Compound & Space group & Method & Permittivity at 633 nm (ε1) & Permittivity at 633 nm (ε2) \\
\hline
BaMgSn$_3$ & I4mm & r2SCAN & 2.3 & 18 \\